Computed values

compound, symmetry, system, method, remark, result
ordered Hf0.5Zr0.5O2, No. 2, "Re-for-Hf substitution, an ordered alloy, with the pure elements as reservoirs", r²SCAN with HSE06 band edges, not checked against measurements, energy of defect formation with the Fermi level at the gap centre 7.54 eV; most stable charge state with the Fermi level at midgap 1 e
As2Se3, No. 12, "Li interstitial, with the pure elements as reservoirs", HSE, a lower state may be missing; not checked against measurements, energy of defect formation with the Fermi level at the gap centre -1.62 eV; most stable charge state with the Fermi level at midgap 1 e; energy of formation for net charge +1 with the electron chemical potential at the VBM -2.13 eV
ordered Mg0.75Cd0.25Te, No. 215, "Ti-for-Mg substitution, an ordered alloy, with the pure elements as reservoirs", HSE, a hybrid suits this metal reservoir poorly; not checked against measurements, energy of defect formation with the Fermi level at the gap centre 0.78 eV; most stable charge state with the Fermi level at midgap 0.00 e; energy of formation for net charge +2 with the electron chemical potential at the VBM -0.45 eV; energy of formation for net charge +1 with the electron chemical potential at the VBM -0.33 eV; energy of formation for net charge 0 with the electron chemical potential at the VBM 0.78 eV
ordered GeSe0.25S0.75, No. 2, "Si-for-Ge substitution, an ordered alloy, on the 2i site with 3 S neighbours at a mean 2.44 Å, with the pure elements as reservoirs", rev-vdW-DF2 with HSE06 band edges, not checked against measurements, energy of defect formation with the Fermi level at the gap centre 0.39 eV; most stable charge state with the Fermi level at midgap 0.00 e
zinc-blende BP, -, "Sr-for-B substitution, with the pure elements as reservoirs", r²SCAN with HSE06 band edges, not converged with the cell's size; not checked against measurements, energy of defect formation with the Fermi level at the gap centre 7.68 eV; most stable charge state with the Fermi level at midgap 0.00 e
rhombohedral TiBaO3, -, "Fe interstitial, with the pure elements as reservoirs", rev-vdW-DF2 with HSE06 band edges, a lower state may be missing; not checked against measurements, energy of defect formation with the Fermi level at the gap centre 1.81 eV; most stable charge state with the Fermi level at midgap 3 e
rutile MgF2, P42/mnm, "Ca on Mg's site, with the pure elements as reservoirs", r²SCAN with HSE06 band edges, not checked against measurements, energy of defect formation with the Fermi level at the gap centre -0.43 eV; most stable charge state with the Fermi level at midgap 0.00 e
rock-salt PbSe, Fm-3m, "Be on Pb's site, with the pure elements as reservoirs", HSE, not checked against measurements, energy of defect formation with the Fermi level at the gap centre 0.39 eV; most stable charge state with the Fermi level at midgap 0.00 e; energy of formation for net charge 0 with the electron chemical potential at the VBM 0.39 eV
ordered In0.5Al0.5P, No. 115, "As interstitial, with the pure elements as reservoirs", HSE, a lower state may be missing; not checked against measurements, energy of defect formation with the Fermi level at the gap centre 3.25 eV; most stable charge state with the Fermi level at midgap 1 e; energy of formation for net charge +3 with the electron chemical potential at the VBM 2.05 eV; energy of formation for net charge +1 with the electron chemical potential at the VBM 2.11 eV; energy of formation for net charge 0 with the electron chemical potential at the VBM 3.29 eV; energy of formation for net charge -1 with the electron chemical potential at the VBM 4.84 eV
zinc-blende ZnS, -, "Br-for-S substitution, with the pure elements as reservoirs", r²SCAN with HSE06 band edges, not checked against measurements, energy of defect formation with the Fermi level at the gap centre 0.65 eV; most stable charge state with the Fermi level at midgap 1 e
Ge4Se3S, P-1, "Sn on S's site, an ordered alloy, with the pure elements as reservoirs", r²SCAN+rVV10 with HSE06 band edges, a lower state may be missing; not checked against measurements, energy of defect formation with the Fermi level at the gap centre 2.34 eV; most stable charge state with the Fermi level at midgap -1 e
ordered Mg0.5Zn0.5O, No. 26, "Al-for-Zn substitution, an ordered alloy, with the pure elements as reservoirs", HSE, not checked against measurements, energy of defect formation with the Fermi level at the gap centre -4.43 eV; most stable charge state with the Fermi level at midgap 1 e; energy of formation for net charge +1 with the electron chemical potential at the VBM -6.36 eV
BiSbTe3, No. 10, "F-for-Te substitution, an ordered alloy, on the 1e site with 2 Sb + 4 Bi neighbours at a mean 3.23 Å, with the pure elements as reservoirs", r²SCAN+rVV10 with HSE06 band edges, an unsure finite-size correction; not checked against measurements, energy of defect formation with the Fermi level at the gap centre -1.96 eV; most stable charge state with the Fermi level at midgap 1 e
ordered AlSb0.125As0.875, No. 216, "Ni-for-Al substitution, an ordered alloy, on the 16e site with 3 As + 1 Sb neighbours at a mean 2.49 Å, with the pure elements as reservoirs", rev-vdW-DF2 with HSE06 band edges, not checked against measurements, energy of defect formation with the Fermi level at the gap centre 1.87 eV; most stable charge state with the Fermi level at midgap 0.00 e
MgZnSe2, P-4m2, "interstitial Cu, an ordered alloy, with the pure elements as reservoirs", rev-vdW-DF2 with HSE06 band edges, a lower state may be missing; not checked against measurements, energy of defect formation with the Fermi level at the gap centre 1.05 eV; most stable charge state with the Fermi level at midgap 1 e
rhombohedral Bi2Te3, R-3m, "In on Bi's site, with the pure elements as reservoirs", rev-vdW-DF2 with HSE06 band edges, not checked against measurements, energy of defect formation with the Fermi level at the gap centre 0.07 eV; most stable charge state with the Fermi level at midgap 0.00 e
ordered Ga0.25Al0.75P, No. 215, "K interstitial, an ordered alloy, with the pure elements as reservoirs", rev-vdW-DF2 with HSE06 band edges, a lower state may be missing; not checked against measurements, energy of defect formation with the Fermi level at the gap centre 3.22 eV; most stable charge state with the Fermi level at midgap 1 e
cristobalite-like GeSe2, No. 122, "Ti interstitial, with the pure elements as reservoirs", HSE, a lower state may be missing; a hybrid suits this metal reservoir poorly; not checked against measurements, energy of defect formation with the Fermi level at the gap centre -0.67 eV; most stable charge state with the Fermi level at midgap 2 e; energy of formation for net charge +3 with the electron chemical potential at the VBM -3.25 eV; energy of formation for net charge +2 with the electron chemical potential at the VBM -3.11 eV; energy of formation for net charge 0 with the electron chemical potential at the VBM -0.35 eV; energy of formation for net charge -1 with the electron chemical potential at the VBM 1.45 eV
ordered AlSb0.75As0.25, No. 215, "Br-for-Sb substitution, an ordered alloy, with the pure elements as reservoirs", HSE, not checked against measurements, energy of defect formation with the Fermi level at the gap centre 0.97 eV; most stable charge state with the Fermi level at midgap 2 e; energy of formation for net charge +2 with the electron chemical potential at the VBM -0.45 eV; energy of formation for net charge 0 with the electron chemical potential at the VBM 1.36 eV
rhombohedral Bi2Se3, No. 166, "La-for-Bi substitution, with the pure elements as reservoirs", HSE, a hybrid suits this metal reservoir poorly; not checked against measurements, energy of defect formation with the Fermi level at the gap centre -4.34 eV; most stable charge state with the Fermi level at midgap 0.00 e; energy of formation for net charge 0 with the electron chemical potential at the VBM -4.34 eV
1T-HfS2, P-3m1, "Au on Hf's site, with the pure elements as reservoirs", r²SCAN+rVV10 with HSE06 band edges, not checked against measurements, energy of defect formation with the Fermi level at the gap centre 6.74 eV; most stable charge state with the Fermi level at midgap -1 e
zircon (ZrSiO4), -, "Ga-for-Si substitution, with the pure elements as reservoirs", rev-vdW-DF2 with HSE06 band edges, not checked against measurements, energy of defect formation with the Fermi level at the gap centre 3.87 eV; most stable charge state with the Fermi level at midgap -1 e
wurtzite CdSe, No. 186, "Mn interstitial, with the pure elements as reservoirs", r²SCAN+rVV10 with HSE06 band edges, a lower state may be missing; not checked against measurements, energy of defect formation with the Fermi level at the gap centre -0.01 eV; most stable charge state with the Fermi level at midgap 2 e
ordered In0.25Al0.75P, No. 215, "Bi-for-P substitution, an ordered alloy, with the pure elements as reservoirs", rev-vdW-DF2 with HSE06 band edges, not checked against measurements, energy of defect formation with the Fermi level at the gap centre 1.97 eV; most stable charge state with the Fermi level at midgap 0.00 e